BaIr2Sn2, (010) slab, ca. 12 Å thick, in the ordered crystal's own setting, outermost Sn sites occupied by Pb
functional: r2SCAN
work function: 3.73 eV

cubic KBaHgSb(110) slab (F-43m), film thickness 8.7 Å
functional: r²SCAN+rVV10
computed band gap: 0.72 eV

hexagonal YGaO3 (P63cm), Re at the Ga position (Re_Ga), 1 of 6 replaced
functional: LDA
net spin moment of the cell: 3.987 μB
largest spin moment on one atom: 2.839 μB

triclinic ordered Hg0.25Zn0.75Se0.125S0.875 (P1), middle pair
functional: r2SCAN
interaction energy of the pair (negative for attraction): 0.081 eV

monoclinic Rb2SrSn2Se4(010) slab (C2/m), film thickness 8.4 Å
functional: HSE06
computed band gap: 1.88 eV

rhombohedral Ti5Al2N3 (R-3m), neutral Ti interstitial (Ti_i), 40-atom supercell, elemental reference states
functional: r2SCAN
formation energy: 4.46 eV

tetragonal Y3Zn2Ga (P4/mmm), neutral Zn vacancy (V_Zn), 24-atom supercell, elemental reference states
functional: HSE06
remark: doubtful: it includes the strain energy of another functional's geometry
formation energy: 1.44 eV

fluorite-type AuIn2
functional: HSE06
density of states within about 0.4 eV of the Fermi level: 0.280 states/eV per atom

cubic Zr3Pt (Pm-3n)
functional: PET-OMAD-S (machine-learned potential)
volume: 19.4 Å³/atom

tetragonal CuZr2Sb3 (P-4m2), neutral Cu vacancy (V_Cu), 24-atom supercell
functional: LDA
density of states within about 0.4 eV of the Fermi level: 0.557 states/eV per atom

monoclinic Ga3Al2N2P3 (Cm)
functional: HISS
computed smallest direct gap: 1.681 eV
hole mass (harmonic mean over directions): 0.394 m_e

rutile SnO2 (P42/mnm), Li at the Sn position (Li_Sn), 1 of 8 replaced
functional: PBEsol+SOC
remark: doubtful
net spin moment of the cell: 2.968 μB
largest spin moment on one atom: 0.404 μB